crystal; space group; system; observed; method; CBM depth below vacuum [eV]
Hg2STe; I-42d; (110) surface, 6.6 Å film; -; r2SCAN+SOC; 4.32
(11-20)-oriented RbZnP surface; P6_3/mmc, hexagonal; 10.1 Å film; -; HISS; 2.03
Mg2HgZn2Se5; R3m; (11-20) surface, 6.2 Å film; -; PBEsol; 3.92
(010)-oriented ZnTe surface; Pmmn, orthorhombic; 6.6 Å film; ZnTe (zincblende, F-43m): electron affinity = 3.53 eV; PBEsol+D3(BJ); 3.68